Calculated properties

K2Co3S4 (Fddd)
functional: r²SCAN
average volume per atom: 20.5 A^3/atom

Ta4MoSe10 (R3m)
functional: r2SCAN+rVV10
mean Bader effective charge QB of Ta: 1.63 e
mean Bader effective charge QB of Mo: 1.10 e
mean Bader effective charge QB of Se: -0.76 e

CaMoO3 (C2/c)
functional: r2SCAN+U
effective electron mass in the b direction: 5.1 m_e
me* at 14° from [101]: 5.8 m_e
me* at 15° from [10−1]: 8.5 m_e

La4AgGa2 (R-3m)
functional: r²SCAN
La 5d PDOS at EF (states/eV/La atom): 1.15
La 4f PDOS at EF (states/eV/La atom): 0.097
Ag 4d PDOS at EF (states/eV/Ag atom): 0.10
Ga 4s PDOS at EF (states/eV/Ga atom): 0.032
Ga 4p PDOS at EF (states/eV/Ga atom): 0.72